Computed values

* Hf$_{3}$Zr$_{2}$Ge$_{3}$ (space group P6$_{3}$/mcm): r2SCAN meta-GGA plasma energy ħω_p 2.86 eV, root mean square (RMS) electron velocity on the Fermi surface 3.87 ×10⁵ m/s, resistivity–mean free path product (ρλ) 24.9 ×10⁻¹⁶ Ω m², minimum unscreened plasma frequency 2.52 eV, Drude plasma energy (maximum over directions) 3.44 eV, best-axis ρλ 18.5 ×10⁻¹⁶ Ω m²
* 4H-barium rhodate: r2SCAN meta-GGA plasma energy ħω_p 1.40 eV, root mean square (RMS) electron velocity on the Fermi surface 1.47 ×10⁵ m/s, resistivity–mean free path product (ρλ) 41.4 ×10⁻¹⁶ Ω m², minimum unscreened plasma frequency 1.10 eV, Drude plasma energy (maximum over directions) 1.86 eV, best-axis ρλ 25.8 ×10⁻¹⁶ Ω m²
* Sr$_{2}$Pt$_{4}$AgGe$_{3}$ (space group P-4m2): r2SCAN meta-GGA plasma energy ħω_p 4.50 eV, root mean square (RMS) electron velocity on the Fermi surface 5.86 ×10⁵ m/s, resistivity–mean free path product (ρλ) 14.6 ×10⁻¹⁶ Ω m², minimum unscreened plasma frequency 3.64 eV, Drude plasma energy (maximum over directions) 4.88 eV, best-axis ρλ 12.2 ×10⁻¹⁶ Ω m²
* Mg$_{8}$RhCu$_{2}$ (space group C2/m): r2SCAN meta-GGA plasma energy ħω_p 5.74 eV, root mean square (RMS) electron velocity on the Fermi surface 8.23 ×10⁵ m/s, resistivity–mean free path product (ρλ) 12.8 ×10⁻¹⁶ Ω m², minimum unscreened plasma frequency 4.92 eV, Drude plasma energy (maximum over directions) 6.28 eV, best-axis ρλ 10.8 ×10⁻¹⁶ Ω m²
* TlMn$_{2}$O$_{4}$ (space group C2/c): r²SCAN+U plasma energy ħω_p 1.10 eV, root mean square (RMS) electron velocity on the Fermi surface 2.03 ×10⁵ m/s, resistivity–mean free path product (ρλ) 96.8 ×10⁻¹⁶ Ω m², minimum unscreened plasma frequency 0.87 eV, Drude plasma energy (maximum over directions) 1.33 eV, best-axis ρλ 66.2 ×10⁻¹⁶ Ω m²
* Mg$_{2}$Zn$_{11}$ (space group Pm-3): r2SCAN meta-GGA plasma energy ħω_p 4.14 eV, root mean square (RMS) electron velocity on the Fermi surface 6.88 ×10⁵ m/s, resistivity–mean free path product (ρλ) 21.6 ×10⁻¹⁶ Ω m²
* Sc$_{4}$MgPt$_{5}$ (space group P4/mmm): r2SCAN meta-GGA plasma energy ħω_p 6.37 eV, root mean square (RMS) electron velocity on the Fermi surface 7.62 ×10⁵ m/s, resistivity–mean free path product (ρλ) 9.53 ×10⁻¹⁶ Ω m², minimum unscreened plasma frequency 5.81 eV, Drude plasma energy (maximum over directions) 6.63 eV, best-axis ρλ 8.95 ×10⁻¹⁶ Ω m²
* CaLa2YTe4 (space group P2/m): r²SCAN+rVV10 plasma energy ħω_p 3.92 eV, root mean square (RMS) electron velocity on the Fermi surface 5.95 ×10⁵ m/s, resistivity–mean free path product (ρλ) 20.2 ×10⁻¹⁶ Ω m², minimum unscreened plasma frequency 3.72 eV, Drude plasma energy (maximum over directions) 4.11 eV, best-axis ρλ 18.8 ×10⁻¹⁶ Ω m²